the first transition state in the aqueous cleavage of the Si-N bond of SiF3-N(SiH3)2 (a cluster model of silicon nitride) by H3PO4, 2 further explicit waters, etchant at 1 mol/L, associative path; at this point: Si-O forms | ωB97M-V/SMD//B3LYP-D4 | Si-N Wiberg bond order (bond to the leaving group) 0.83 | intrinsic atomic orbital charge on the central Si 2.03 e | intrinsic atomic orbital charge on the leaving N -1.34 e | Si-O Wiberg bond order (forming bond) 0.12
fourth intermediate in the aqueous cleavage of the Si-N bond of Si(NH2)F2-NHSiH3 (a cluster model of silicon nitride) by F⁻ with NH4⁺, 3 further explicit waters, etchant at 1 mol/L, its parts already together, associative path; at this point: adduct | ωB97M-V/SMD//B3LYP-D4 | Si-N Wiberg bond order (bond to the leaving group) 0.45 | intrinsic atomic orbital charge on the central Si 1.91 e | intrinsic atomic orbital charge on the leaving N -0.93 e | Si-O Wiberg bond order (new bond) 0.61
intermediate in the aqueous cleavage of the Si-N bond of Si(NH2)2(OH)-NH2 (a cluster model of silicon nitride) by HF2⁻ with NH4⁺, 3 further explicit waters, etchant at 1 mol/L, its parts already together, associative path; at this point: adduct | ωB97M-V/SMD//B3LYP-D4 | Si-N Wiberg bond order (bond to the leaving group) 0.40 | intrinsic atomic orbital charge on the central Si 1.80 e | intrinsic atomic orbital charge on the leaving N -0.77 e | Si-F Wiberg bond order (new bond) 0.48
INT3 species formed when aqueous HF2⁻ cleaves the Si-N bond of the silicon nitride cluster model Si(NHSiH3)2(OH)-NHSiH3, 3 further explicit waters, etchant at 1 mol/L, associative path; at this point: adduct | ωB97M-V/SMD//B3LYP-D4 | Si-N Wiberg bond order (bond to the leaving group) 0.42 | intrinsic atomic orbital charge on the central Si 1.79 e | intrinsic atomic orbital charge on the leaving N -0.94 e | Si-F Wiberg bond order (new bond) 0.46
second intermediate formed when the Si–N bond of the silicon nitride cluster model SiF3–NHSiH3 is cleaved by acid hydrolysis with H3O⁺ in water, 1 further explicit water, etchant at 1 mol/L, associative path; at this point: adduct | ωB97M-V/SMD//B3LYP-D4 | Si-N Wiberg bond order (bond to the leaving group) 0.46 | intrinsic atomic orbital charge on the central Si 2.03 e | intrinsic atomic orbital charge on the leaving N -0.94 e | Si-O Wiberg bond order (new bond) 0.67
transition state of the second step of aqueous silicon–nitrogen bond cleavage by H3PO4 in the silicon nitride model compound Si(NH2)2(OH)–NHSiH3, 1 further explicit water, etchant at 1 mol/L, associative path; at this point: 2 H transfers | ωB97M-V/SMD//B3LYP-D4 | Si-N Wiberg bond order (bond to the leaving group) 0.78 | intrinsic atomic orbital charge on the central Si 1.77 e | intrinsic atomic orbital charge on the leaving N -1.18 e
the fifth transition state in the aqueous cleavage of the Si-N bond of Si(SiH3)2(NH2)-NHSiH3 (a cluster model of silicon-rich nitride) by OH⁻, 3 further explicit waters, etchant at 1 mol/L, associative path; at this point: 2 Si-N bonds break and H transfer | ωB97M-V/SMD//B3LYP-D4 | Si-N Wiberg bond order (bond to the leaving group) 0.20 | intrinsic atomic orbital charge on the central Si 1.11 e | intrinsic atomic orbital charge on the leaving N -0.98 e
fourth transition state in the aqueous cleavage of the Si-N bond of Si(NH2)3-NH2 (a cluster model of silicon nitride) by H3PO4 with H3O⁺, 3 further explicit waters, etchant at 1 mol/L, its parts already together, associative path; at this point: 2 H transfers | ωB97M-V/SMD//B3LYP-D4 | Si-N Wiberg bond order (bond to the leaving group) 0.47 | intrinsic atomic orbital charge on the leaving N -0.76 e
second intermediate along the pathway by which HF breaks the Si–N bond of SiF3-NHSi(CH3)3 (a cluster representing SiCN) in water, 3 further explicit waters, etchant at 1 mol/L, associative path; at this point: adduct | ωB97M-V/SMD//B3LYP-D4 | Si-N Wiberg bond order (bond to the leaving group) 0.58 | intrinsic atomic orbital charge on the central Si 2.04 e | intrinsic atomic orbital charge on the leaving N -0.96 e
second transition state in the aqueous cleavage of the Si-N bond of Si(OH)-NH at a corner of the cage Si4(NH)6, whose other corners bear H (a cluster model of silicon nitride) by H3PO4, 3 further explicit waters, etchant at 1 mol/L, associative path; at this point: H transfer | ωB97M-V/SMD//B3LYP-D4 | Si-N Wiberg bond order (bond to the leaving group) 0.77 | intrinsic atomic orbital charge on the central Si 1.76 e | intrinsic atomic orbital charge on the leaving N -1.19 e
the third transition state in the aqueous cleavage of the Si-N bond of SiF3-N(SiH3)2 (a cluster model of silicon nitride) by acid hydrolysis with H3O⁺, 2 further explicit waters, etchant at 1 mol/L, associative path; at this point: H transfer | ωB97M-V/SMD//B3LYP-D4 | Si-N Wiberg bond order (bond to the leaving group) 0.45 | intrinsic atomic orbital charge on the central Si 2.02 e | intrinsic atomic orbital charge on the leaving N -1.09 e
second transition state in the aqueous cleavage of the Si-N bond of Si(OSiH3)3-NHSiH3 (a cluster model of silicon oxynitride) by H2PO4⁻, 3 further explicit waters, etchant at 1 mol/L, associative path; at this point: 2 H transfers | ωB97M-V/SMD//B3LYP-D4 | Si-N Wiberg bond order (bond to the leaving group) 0.61 | intrinsic atomic orbital charge on the central Si 1.82 e | intrinsic atomic orbital charge on the leaving N -1.07 e